We ran hybrid DFT (HSE06) on WMoGeSi3 (space group P4/mmm) and found that its volume is 13.7 Å³/atom.
We ran DFT (PBEsol) on LaNiBi2 (space group P4/nmm) and found that its energy of formation is -0.59 eV/atom.
We ran PET-MAD-S 1.6 (machine-learned potential) on Ba2RhVO6 (space group Fm-3m) and found that its longitudinal speed of sound in a polycrystal is 6.597 km/s, its transverse speed of sound in a polycrystal is 3.740 km/s and its elastic Debye temperature is 534.6 K.
When β-Si3N4 (uniaxially strained by -2% along [0001]) is calculated with HSE06+BSE, the binding energy of the lowest direct exciton is 0.498 eV and the refractive index at 589 nm with excitons is 2.088. When Si3N4 (β, P63/m) is measured, the refractive index is 2.05 (at 589 nm, least principal value, depends strongly on additives or impurities). When unstrained Si3N4 (γ (spinel type), Fd-3m) is measured, the exciton binding energy is 0.6 eV.
We ran r2SCAN+D3(BJ) on MgAgAsO4 (space group Cmcm) and found that its volume is 11.9 Å³/atom.
When coesite (SiO2) (-0.5% equibiaxial strain in (010)) is calculated with vdW-DF3-opt1, the energy relative to the unstrained cell is 0.436 meV/atom and the mean in-plane stress, positive in tension is -1.095 GPa.
When MgLaAgSiGe (space group C222_1) is calculated with SevenNet-0 (machine-learned potential), the energy of formation is -0.56 eV/atom.
When MgRuIrSn (space group Imm2) is calculated with hybrid DFT (HSE06), the volume is 15.4 Å³/atom.
We ran DFT (r2SCAN) on Al2B3N5 (space group I-4m2) (at 2 GPa) (remark: without LO-TO splitting) and found that its top optical phonon is 1150 cm-1.
We ran DFT (r2SCAN) on CaLaNi2As2 (space group P-3m1) and found that its volume is 19.9 Å³/atom.
We ran PET-MAD-S 1.6 (machine-learned potential) on BaCaBiBr (space group R-3m) and found that its bulk modulus is 27 GPa.
When ReMn2Ga (space group Fm-3m) is calculated with DFT (PBEsol), the volume is 12.1 Å³/atom.
We ran rVV10 on Ca3AtI5 (space group R3) and found that its mean electron mass is 0.69 m_e.
When Ga2Al2B3P7 (space group Imm2) is calculated with DFT (PBEsol), the calculated smallest direct gap is 0.515 eV.
When ZnO (-3% (10-10) biaxial strain, out-of-plane dimension fixed) is calculated with PBEsol+U, the energy relative to the unstrained cell is 23.16 meV/atom and the mean in-plane stress, positive in tension is -11.31 GPa.
We ran DFT (PBEsol) on As4Se3O4 (space group Amm2) and found that its density of states within about 0.4 eV of the Fermi level is 0.100 states/eV per atom.